First-principles data

LiAsSe2 [Cc, #9] | r²SCAN | ρ: 4.37 g cm⁻³ | E_compound − E_competing phases: -14 meV atom⁻¹ | atomization energy per atom: 3.01 eV atom⁻¹